Simulation summary

Task: estimate the r²SCAN+D3(BJ) result for rhombohedral AsAt₃ [R-3, rhombohedral] (at 3 GPa).
Answer: calculated band gap E_g 1.46 eV

Q: What does DFT-LDA give for cubic RbAu [Fm-3m, cubic]?
A: The calculated band gap E_g is 1.83 eV.

Task: estimate the HSE result for AlBiSbInO6 [R3] (at 2 GPa).
Answer: calculated band gap E_g 4.31 eV

Q: What does HISS give for orthorhombic BaPtAu₄ [Cmmm, orthorhombic] (at 2 GPa)?
A: The calculated band gap E_g is 0.00 eV.

Q: What does HSE give for Co2PtNiAlSi [I212121] (-1.5% biaxial strain in the (100) plane, other dimensions held)?
A: The calculated band gap E_g is 0.00 eV.

Task: estimate the r²SCAN result for Ba3BSbO3 [P63/mmc] (on the lattice of Sr3BSbO3).
Answer: calculated band gap E_g 1.52 eV

Q: What does HSE give for tetragonal Nb₆Ga₂C [P4/mmm, tetragonal]?
A: The calculated band gap E_g is 0.00 eV.

Q: What does DSH give for rhombohedral ordered Mg₀.₂Zn₀.₈S₀.₆Se₀.₄ [R3m, rhombohedral]?
A: The calculated band gap E_g is 3.29 eV.

Task: estimate the DFT-LDA result for hexagonal TaNi₆Si₄ [P-6m2, hexagonal].
Answer: calculated band gap E_g 0.00 eV

Q: What does HSE give for monoclinic K₃BrCl₂F₆ [C2/m, monoclinic]?
A: The calculated band gap E_g is 4.90 eV.

Task: estimate the vdW-DF3-opt2 result for monoclinic Ba₂HgAsSb [P2₁/m, monoclinic].
Answer: calculated band gap E_g 0.18 eV

Q: What does rev-vdW-DF2 give for orthorhombic IrPd₂Al₄ [Cmmm, orthorhombic]?
A: The calculated band gap E_g is 0.00 eV.

Q: What does HISS give for trigonal ordered NbS₀.₅Se₁.₅ [P3m1, trigonal]?
A: The calculated band gap E_g is 0.00 eV.

Task: estimate the GGA-PBEsol result for trigonal InB₃P₃As [P3m1, trigonal].
Answer: calculated band gap E_g 0.00 eV

Q: What does HSE give for monoclinic BeZnTe₂ [Cm, monoclinic]?
A: The calculated band gap E_g is 2.75 eV.

Task: estimate the r²SCAN+rVV10 result for tetragonal Ag₃CuCl₄ [I-42m, tetragonal] (+2.4% biaxial strain in the (100) plane).
Answer: calculated band gap E_g 0.71 eV

Q: What does rVV10 give for Sc6S2Se2Te5 [C2/m]?
A: The calculated band gap E_g is 0.50 eV.

Q: What does MS0 give for orthorhombic SnPtSe₄ [Imma, orthorhombic]?
A: The calculated band gap E_g is 0.62 eV.

Q: What does HSE give for orthorhombic ordered Cs₀.₂₅Rb₀.₂₅Li₀.₅Br₀.₇₅Cl₀.₂₅ [Amm2, orthorhombic]?
A: The calculated band gap E_g is 5.65 eV.

Task: estimate the GGA-PBEsol result for Fr2MnCl6 [Fm-3m].
Answer: calculated band gap E_g 1.54 eV

Task: estimate the rMS-RPBEl result for cubic Sr₂HfAlO₆ [Fm-3m, cubic].
Answer: calculated band gap E_g 0.00 eV

Task: estimate the GGA-PBEsol result for rhombohedral Al₅N₃As₂ [R3m, rhombohedral] (on the lattice of Ga5N3As2).
Answer: calculated band gap E_g 0.00 eV

Q: What does GGA-PBEsol give for tetragonal Be₂AgGaSe₄ [I-42m, tetragonal]?
A: The calculated band gap E_g is 1.59 eV.

Q: What does GGA-PBEsol give for monoclinic ordered LaAlSe₁.₅S₀.₅ [Pm, monoclinic]?
A: The calculated band gap E_g is 0.99 eV.

Q: What does r²SCAN+SOC give for tetragonal Cu₂GaBS₄ [I-4, tetragonal] (+1.5% uniaxial strain along [100])?
A: The calculated band gap E_g is 2.15 eV.

Task: estimate the SCAN+rVV10 result for triclinic ordered Lu₂Se₂.₅S₀.₅ [P-1, triclinic] (remark: doubtful: the cell isn't fully relaxed).
Answer: calculated band gap E_g 1.39 eV

Q: What does HSE give for tetragonal SrGa₂Po₄ [I422, tetragonal]?
A: The calculated band gap E_g is 0.30 eV.

Task: estimate the sX-LDA result for trigonal ordered Cd₀.₃₇₅Zn₀.₆₂₅S₀.₇₅Se₀.₂₅ [P3m1, trigonal].
Answer: calculated band gap E_g 1.48 eV

Task: estimate the N12-SX result for monoclinic CsC₂O₂ [C2/m, monoclinic] (+2.4% uniaxial strain along [010], other dimensions held).
Answer: calculated band gap E_g 4.31 eV

Task: estimate the r²SCAN result for cubic ScRhCu₄ [F-43m, cubic].
Answer: calculated band gap E_g 0.00 eV

Task: estimate the HSE result for monoclinic Au₂AgNiIn₂ [C2, monoclinic] (+3% biaxial strain in the (010) plane) (remark: doubtful: it relaxed to a cell whose proportions differ from the given one's by over 8%).
Answer: calculated band gap E_g 0.00 eV

Q: What does LDA (VWN) give for cubic Laves phase NbCo₂ (+3% biaxial strain in the (001) plane, other dimensions held)?
A: The calculated band gap E_g is 0.00 eV.
Experimentally, unstrained NbCo2 (MgCu2 type, Fd-3m) has a band gap of 0 eV (a metal, no gap).